According to r2SCAN+rVV10, the reaction Zn-O + H2 → Zn-H + H-O of one molecule with one Zn-O bond in amorphous phase of ZnSnO3 (site: 2.06 Å Zn–O bond (typical), attacked Zn CN 5 (O), leaving O with 2 Sn and 2 Zn neighbours at 104°, 109° and 110° to the bond, transition state) (remark: a learned potential made the glass; reducing the cations instead may be far more favourable; the attacked bond doesn't fully break; a higher saddle may lie on the way) has a Bader charge of the attacked Zn of 1.29 e, a Bader charge of the leaving O of -1.23 e, a Bader charge of the molecule's attacking H of -0.33 e and a Bader charge of the transferred H of 0.40 e.